DFT results

We ran r2SCAN on Pd$_2$YBa (Pmmn) and found that its crystallographic density D$_x$ is 6.76 g/cm3, its signed distance to the hull of all other phases (positive above) is 43 meV per atom, its E$_{coh}$ is 4.30 eV atom⁻¹ and its density of states at the Fermi level is 0.68 per eV per atom.
When Pb$_5$Pd$_3$Cs (P6/mmm) is calculated with r2SCAN, the crystallographic density D$_x$ is 9.07 g/cm3, the signed distance to the hull of all other phases (positive above) is 48 meV per atom, the E$_{coh}$ is 3.27 eV atom⁻¹ and the density of states at the Fermi level is 0.85 per eV per atom.
We ran PBE on Pt$_2$Nb (Immm) and found that its crystallographic density D$_x$ is 16.61 g/cm3, its signed distance to the hull of all other phases (positive above) is -49 meV per atom, its E$_{coh}$ is 6.74 eV atom⁻¹ and its density of states at the Fermi level is 0.58 per eV per atom.
We ran r2SCAN+rVV10 on nickel digermanide (Fm-3m) and found that its crystallographic density D$_x$ is 7.46 g/cm3, its signed distance to the hull of all other phases (positive above) is 57 meV per atom, its E$_{coh}$ is 4.48 eV atom⁻¹ and its density of states at the Fermi level is 0.33 per eV per atom.